Simulation summary

formula	space group	functional	result
Nb2Se6V	P-1, #2	r2SCAN+rVV10	average Bader charge of Nb 1.70 e; average Bader charge of V 1.29 e; average Bader charge of Se -0.78 e
Ga3RhSn2Y3	P-62m, #189	r²SCAN	average Bader charge of Y 1.59 e; average Bader charge of Rh -1.32 e; average Bader charge of Ga -0.19 e; average Bader charge of Sn -1.45 e
Ca2O8Tc3	C2/m, #12	r²SCAN	average Bader charge of Ca 1.62 e; average Bader charge of Tc 2.02 e; average Bader charge of O -1.16 e
FeNb4S8	C2/m, #12	r2SCAN+rVV10	average Bader charge of Fe 1.06 e; average Bader charge of Nb 1.61 e; average Bader charge of S -0.94 e
Ca2CoZnN	P4/mmm	r²SCAN	average Bader charge of Ca 1.34 e; average Bader charge of Co -0.03 e; average Bader charge of Zn -1.08 e; average Bader charge of N -1.56 e
Bi2Ge3S6	R3m	r2SCAN+rVV10	average Bader charge of Bi 1.21 e; average Bader charge of Ge 0.85 e; average Bader charge of S -0.83 e
Cl8H2IrTl	P-1, #2	r2SCAN+rVV10	average Bader charge of Tl 1.30 e; average Bader charge of Ir 1.10 e; average Bader charge of H 0.42 e; average Bader charge of Cl -0.40 e
As4La2PdRh3	P-4m2, #115	r²SCAN	average Bader charge of La 1.61 e; average Bader charge of Rh -0.50 e; average Bader charge of Pd -0.36 e; average Bader charge of As -0.34 e